When CuInI₄ (R-3m, No. 166) is calculated with DFT (PBE), the average DOS within approximately ±0.2 eV of the Fermi level is 0.887 states/eV per atom.
We ran DFT (PBEsol) on WMoO6 (Cmcm) (Cmcm order with 67% unlike pairs) and found that its relative energy E_rel (reference: Pmm2 ordering) is 1.896 meV/atom.
We ran TPSS on ZrFe₆Si₆ (P6/mmm, No. 191) (remark: doubtful) and found that its average DOS within approximately ±0.4 eV of the Fermi level is 0.772 states/eV per atom and its largest on-site spin moment is 1.436 Bohr magnetons.
We ran DFT (PBEsol) on Pb₃ZrTi₂O₉ (Pmm2, No. 25) (-1% (001) biaxial strain) and found that its d_max from Ti to its first coordination shell is 2.001 Å and its out-of-plane strain normal to (001) is 2.252 %.